* the gas-phase addition VOCl3 + CH3OH → V(CH3O)(OH)Cl3: CCSD(T)//ωB97X-D3(BJ) (remark: not checked against measurements) ΔH of reaction at 298 K 48.9 kJ/mol
* gas-phase oxidative insertion of Cu(acac) into SiH4 to give CuH(SiH3)(acac), acac: acetylacetonate: PBE0-D3(BJ)//ωB97X-D3(BJ) (remark: the same calculation in ωB97M-V missed its lab check on transition metals' reaction enthalpies; a species has a lower, rearranged form; a species is a high-lying triplet, not what would really form) ΔH of reaction at 298 K 171.5 kJ/mol
* gas-phase abstraction Ru(CH3)Cp(CO)2 + O → Ru(CH2)Cp(CO)2 + OH: r2SCAN-D4//ωB97X-D3(BJ) (remark: the same calculation in ωB97M-V missed its lab check on transition metals' reaction enthalpies) ΔH of reaction at 298 K -37.9 kJ/mol
* gas-phase protolysis NbCp(CO)4 + N2H4 → Nb(NH2NH)(CO)4 + CpH: PBE0-D3(BJ)//ωB97X-D3(BJ) (remark: the same calculation in ωB97M-V missed its lab check on transition metals' reaction enthalpies) ΔH of reaction at 298 K 137.3 kJ/mol
* the gas-phase ligand exchange WH2Cl4 + SiH4 → WH3Cl3 + SiH3Cl: ωB97M-V//ωB97X-D3(BJ) (remark: not checked against measurements) ΔH of reaction at 298 K -55.0 kJ/mol, Gibbs free energy change for the reaction at 100 °C and 1 bar -59.4 kJ/mol, Gibbs free energy change for the reaction at 200 °C and 1 bar -60.7 kJ/mol, Gibbs free energy change for the reaction at 300 °C and 1 bar -61.9 kJ/mol, Gibbs free energy change for the reaction at 400 °C and 1 bar -63.1 kJ/mol
* protolysis reaction NbI5(g) + CH3CH(CH3)OH(g) → Nb(CH3CH(CH3)O)I4(g) + HI(g): PBE0-D3(BJ)//ωB97X-D3(BJ) (remark: the same calculation in ωB97M-V missed its lab check on transition metals' reaction enthalpies) ΔH of reaction at 298 K -46.5 kJ/mol
* gas-phase reaction CH3C(CH3)NCHCH2 → CH3C(CH3)NH + C2H2: r2SCAN-D4//PBE0-D3(BJ) (remark: not checked against measurements) molar reaction enthalpy at 298 K 164.1 kJ/mol
* gas-phase ligand-exchange reaction BH2Br + AlH3 → BH3 + AlH2Br: ωB97M-V//ωB97X-D3(BJ) (remark: not checked against measurements) ΔH of reaction at 298 K -73.3 kJ/mol, Gibbs free energy change for the reaction at 100 °C and 1 bar -73.2 kJ/mol, Gibbs free energy change for the reaction at 200 °C and 1 bar -73.2 kJ/mol, Gibbs free energy change for the reaction at 300 °C and 1 bar -73.3 kJ/mol, Gibbs free energy change for the reaction at 400 °C and 1 bar -73.3 kJ/mol
* gas-phase ligand-exchange reaction Si(OCH3)4 + GeH4 → SiH(OCH3)3 + GeH3OCH3: PW6B95-D3(BJ)//ωB97X-D3(BJ) (remark: not checked against measurements) ΔH of reaction at 298 K 100.0 kJ/mol
* gas-phase ligand-exchange reaction AlH2F + BH3 → AlH3 + BH2F: r2SCAN-D4//ωB97X-D3(BJ) (remark: not checked against measurements) ΔH of reaction at 298 K 38.9 kJ/mol
* gas-phase ligand exchange between NbBr5 and Al(N(CH3)2)3 to form Nb(N(CH3)2)Br4 and Al(N(CH3)2)2Br: ωB97M-V//ωB97X-D3(BJ) (remark: not checked against measurements) ΔH of reaction at 298 K -95.2 kJ/mol, Gibbs free energy change for the reaction at 100 °C and 1 bar -106.6 kJ/mol, Gibbs free energy change for the reaction at 200 °C and 1 bar -109.4 kJ/mol, Gibbs free energy change for the reaction at 300 °C and 1 bar -112.2 kJ/mol, Gibbs free energy change for the reaction at 400 °C and 1 bar -115.0 kJ/mol
* reaction AlCl3(g) + Si2Cl6(g) → Al(SiCl3)Cl2(g) + SiCl4(g): PBE0-D3(BJ)//ωB97X-D3(BJ) (remark: not checked against measurements) ΔH of reaction at 298 K 54.0 kJ/mol
* gas-phase oxidative addition IrCp(CO) + Cl2 → IrCpCl2(CO): ωB97M-V//ωB97X-D3(BJ) (remark: this method missed its lab check on transition metals' reaction enthalpies; strong spin-orbit coupling is left out) ΔH of reaction at 298 K -402.3 kJ/mol, Gibbs free energy change for the reaction at 100 °C and 1 bar -343.9 kJ/mol, Gibbs free energy change for the reaction at 200 °C and 1 bar -328.0 kJ/mol, Gibbs free energy change for the reaction at 300 °C and 1 bar -312.2 kJ/mol, Gibbs free energy change for the reaction at 400 °C and 1 bar -296.4 kJ/mol
* the gas-phase ligand exchange Ta(CH3)3Cl2 + Zn(C2H5)2 → Ta(C2H5)(CH3)3Cl + Zn(C2H5)Cl: PBE0-D3(BJ)//ωB97X-D3(BJ) (remark: not checked against measurements) ΔH of reaction at 298 K 26.4 kJ/mol
* gas-phase oxidative addition Ru(cod)(CO)2 + CH3OH → RuH(CH3O)(cod)(CO)2, cod: 1,5-cyclooctadiene: PBE0-D3(BJ)//ωB97X-D3(BJ) (remark: the same calculation in ωB97M-V missed its lab check on transition metals' reaction enthalpies) ΔH of reaction at 298 K -19.5 kJ/mol
* formation of Si(OCH2)(OCH3)3 and HF from Si(OCH3)4 and a free F atom via gas-phase abstraction: r2SCAN-D4//ωB97X-D3(BJ) ΔH of reaction at 298 K -169.6 kJ/mol
* gas-phase ligand-exchange reaction Ti(CH3)F3 + Al(CH3)3 → Ti(CH3)2F2 + Al(CH3)2F: ωB97M-V//ωB97X-D3(BJ) (remark: not checked against measurements) ΔH of reaction at 298 K 5.0 kJ/mol, Gibbs free energy change for the reaction at 100 °C and 1 bar -1.2 kJ/mol, Gibbs free energy change for the reaction at 200 °C and 1 bar -3.1 kJ/mol, Gibbs free energy change for the reaction at 300 °C and 1 bar -4.9 kJ/mol, Gibbs free energy change for the reaction at 400 °C and 1 bar -6.8 kJ/mol
* oxidative addition Ru(CO)4(g) + H2S(g) → RuH(SH)(CO)4(g): CCSD(T)//ωB97X-D3(BJ) (remark: the same calculation in ωB97M-V missed its lab check on transition metals' reaction enthalpies) ΔH of reaction at 298 K -120.2 kJ/mol
* the gas-phase abstraction GeH4 + O → GeH3 + OH: PBE0-D3(BJ)//ωB97X-D3(BJ) ΔH of reaction at 298 K -78.1 kJ/mol
* protonolysis reaction NbCl5(g) + CH3CH2OH(g) → Nb(CH3CH2O)Cl4(g) + HCl(g): ωB97M-V//ωB97X-D3(BJ) (remark: this method missed its lab check on transition metals' reaction enthalpies) ΔH of reaction at 298 K -46.1 kJ/mol, Gibbs free energy change for the reaction at 100 °C and 1 bar -42.6 kJ/mol, Gibbs free energy change for the reaction at 200 °C and 1 bar -41.0 kJ/mol, Gibbs free energy change for the reaction at 300 °C and 1 bar -39.4 kJ/mol, Gibbs free energy change for the reaction at 400 °C and 1 bar -37.8 kJ/mol
* the gas-phase ligand exchange SiH2F2 + AlH3 → SiH3F + AlH2F: PBE0-D3(BJ)//ωB97X-D3(BJ) (remark: not checked against measurements) ΔH of reaction at 298 K -37.7 kJ/mol
* the gas-phase protolysis AlHF2 + H2 → AlH2F + HF: r2SCAN-D4//ωB97X-D3(BJ) ΔH of reaction at 298 K 182.4 kJ/mol
* vapor-phase HCOOH addition to MoO2Br2 producing MoO(HCOO)(OH)Br2: r2SCAN-D4//ωB97X-D3(BJ) (remark: not checked against measurements) ΔH of reaction at 298 K -7.8 kJ/mol
* gas-phase ligand exchange MoHCp(CO)3 + Al(CH3)3 → MoH(CH3)(CO)3 + Al(CH3)2Cp: PBE0-D3(BJ)//ωB97X-D3(BJ) (remark: not checked against measurements) ΔH of reaction at 298 K 244.1 kJ/mol